Compound	Symmetry	System	observed	Method	Remark	Result
Cu$_{2}$GaAlTe$_{4}$	I$\bar{4}$, tetragonal	-	-	r2SCAN+rVV10	-	ΔE$_{f}$ -0.4 eV/atom
MoFeP	P4/nmm, tetragonal	-	-	r²SCAN	-	maximum atomic magnetic moment μ$_{max}$ 0.50 Bohr magnetons; magnetization 0.03 T; magnitude of the spin polarization at the Fermi level 6 %; min(E$_{non}$-FM) − E$_{FM}$ -7 meV per magnetic atom
tetragonal AlGaRe2Si2(101) surface	P4mm	-	-	r²SCAN	may be polar	surface energy γ 2.5 J m⁻²
Al4B6O15	R3	(11-20) surface	-	r2SCAN+rVV10	from the mean of two faces 0.8 eV apart; a learned potential puts a cut that couldn't be used 0.29 J/m² lower	ionization potential (semilocal DFT) 8.48 eV; electron affinity E$_{ea}$ calculated with a semilocal XC functional 1.96 eV
CsInSb	C2/m, monoclinic	-	-	r2SCAN+rVV10	-	density 5.47 g cm⁻³; energy relative to the most stable decomposition products -40 meV atom⁻¹; cohesive energy 2.62 eV/atom
RbKSn$_{2}$O$_{3}$	R$\bar{3}$m, rhombohedral	(10$\bar{1}$7) surface	-	r²SCAN	-	surface energy γ 0.4 J m⁻²
BiAlTeO6	P312	-	-	r²SCAN	-	electronic part of the relative permittivity at the r²SCAN level 4.43
BaHf$_{12}$P$_{15}$	P$\bar{6}$2m, hexagonal	-	-	r²SCAN	-	density 7.55 g cm⁻³; energy relative to the most stable decomposition products 113 meV atom⁻¹; cohesive energy 5.89 eV/atom; density of states at the Fermi level 0.40 per eV per atom
Ba$_{7}$Ca$_{16}$GeBr$_{48}$	P31m, trigonal	-	-	r2SCAN0	-	volume per atom 36 A^3/atom
Ba$_{2}$Sr$_{2}$MgCdMo$_{2}$O$_{12}$	R$\bar{3}$, rhombohedral	(0001) surface	-	r2SCAN+rVV10	may be polar	surface energy γ 1.7 J m⁻²
MgZnF4	Cmmm	(010) surface	-	the study of adsorption in HSE06+D4 (starting from r2SCAN's structures)	-	HSE06-D4 adsorption energy of CO -0.51 eV
LaAlBr$_{6}$	P4$_{1}$22, tetragonal	(101) surface	-	r²SCAN	perhaps lowered by a distortion	surface energy γ 0.1 J m⁻²
AgGePH$_{3}$I$_{3}$	Cc, monoclinic	-	-	HSE06	-	theoretical smallest direct gap 2.32 eV; density 3.77 g cm⁻³; energy relative to the most stable decomposition products -10 meV atom⁻¹
zirconium tungstate (ZrW$_{2}$O$_{8}$)	P2$_{1}$/m, monoclinic	-	ZrW2O8 (cubic, P213): bulk modulus = 72.5 GPa	r2SCAN+rVV10	-	bulk elastic modulus 87 GPa
Li$_{2}$IrB$_{2}$	P4/mbm, tetragonal	-	-	r²SCAN	-	volume per atom 11 A^3/atom
Ge$_{2}$MoO$_{6}$	P4$_{2}$/mnm, tetragonal	(201) surface	-	r2SCAN+U	-	surface energy γ 1.2 J m⁻²